Simulation summary

amorphous-phase InGaZnO4, Ga atom (bonded to 4 O at 1.83 to 1.89 Å), melt-quench model no. 6, without defects by r2SCAN with semicore states (remark: such values missed their lab check; a learned potential made the glass) => C_Q(⁷¹Ga) 17.4 MHz